Simulation summary

r²SCAN+rVV10 gives the reaction [C4H7O2]* + Hf(NMe2)4 → NMe2* + [C4H7O2]Hf(NMe2)3* (Hf(NMe2)4 = tetrakis(dimethylamido)hafnium) at a full inhibitor layer of butanoic acid (bound by nPrCOOH + OH* → C4H7O2* + H2O; 5.0 per nm²), less one molecule per cell, on amorphous HfO2 with 6.7 OH per 100 Å² of surface (slab cell with a surface area of 1.19 nm²) (remark: not checked against measurements; a higher saddle may lie on the way; from a constrained structure, not a true saddle; one patch of a glass that a learned potential made) a transition-state energy (relative to the separated reactants) of 2.20 eV and an activation barrier (from the adsorbed state) of 3.06 eV.
transition-state theory on optB88-vdW//r²SCAN+rVV10 predicts that HfCl4 adsorbed on a full inhibitor layer of octylphosphonic acid (bound by OctPO3H2 → PC8H18O3* + ½ H2; 5.4 per nm²) on bare W(110) slab (cell footprint 1.48 nm², gas pressure set to 10 Pa) (remark: not checked against measurements; with estimated vibrations) has a log10 of the equilibrium fractional coverage by the intact molecule, ignoring reactions (250 °C) of -7.2.
transition-state theory on r²SCAN+rVV10 gives the reaction O-H* + AlH3(NMe3) → O-AlH2(NMe3)* + H2 (AlH3(NMe3) = trihydrido(trimethylamine)aluminium) at a full inhibitor layer of (dimethylamino)trimethylsilane (bound by SiMe3(NMe2) + H* → SiC3H9* + C2H7N; 2.8 per nm²) on amorphous SiO2 with 4.1 OH per 100 Å² of surface (cell footprint 1.45 nm², gas pressure set to 10 Pa) (remark: not checked against measurements; one patch of a glass that a learned potential made; the slab has a lower form; with estimated vibrations) a log10 of the prefactor of the reaction from the adsorbed state in s⁻¹ (250 °C) of 11.3 and a log10 of the rate constant of the reaction from the adsorbed state in s⁻¹ (250 °C) of 1.0.
r²SCAN+rVV10 gives the reaction Ru(cymene)(chd) → Ru(chd)* + cymene* (Ru(cymene)(chd) = (1,3-cyclohexadiene)(p-cymene)ruthenium) at a full inhibitor layer of aniline (bound by aniline → C6H6N* + ½ H2; 4.5 per nm²) on bare TiN(100) (1.78 nm² cell) (remark: not checked against measurements; a surface atom is drawn up, over an unknown barrier; from a constrained structure, not a true saddle; its electronic state is in doubt) a transition-state energy (relative to the separated reactants) of 5.05 eV, an activation barrier (from the adsorbed state) of 5.68 eV and a shift of the transition-state energy by the inhibitor (inhibited less uninhibited surface, each at its best site) of 5.23 eV.